1. a-SiO2 with 1.4 free OH/nm², ligand transfer O* + Hacac → O-H* + acac*, which hands acac to a top Si atom (originally bonded to 4 O), A = 1.45 nm² per surface cell: r2SCAN+rVV10 (remark: one patch of a glass that a learned potential made; the site is in a strained three-membered ring; the surface is metastable, as it has a lower form) product-state length of the new O-Si bond 1.65 angstrom, product-state length of the new H-O bond 0.98 angstrom